Simulation summary

At the PBEsol level, a 6-atom W cluster on CH3-terminated Si(111), with one CH3 per top-layer Si atom (most stable cluster geometry obtained, surface reaction not included) (remark: the same calculation in r2SCAN+rVV10 missed its lab check; the intact adatom is only metastable; rests on an intact structure that is metastable against reacting with the surface) shows a binding energy per atom relative to isolated adatoms (positive = bound) of 5.21 eV and a dissociation energy for loss of one atom as an isolated adatom of 6.96 eV.
According to RPBE, cluster of 5 Fe atoms on Pt(111) (most stable cluster geometry obtained, surface reaction not included) (remark: the same calculation in r2SCAN+rVV10 missed its lab check) has a binding energy per atom relative to isolated adatoms (positive = bound) of 0.00 eV, a dissociation energy for loss of one atom as an isolated adatom of 0.04 eV, an energy per atom relative to the bulk metal of 0.38 eV, a binding energy per atom relative to free atoms (positive = bound) of 3.89 eV and a fragmentation energy into adsorbed clusters of 3 and 2 atoms of 0.23 eV.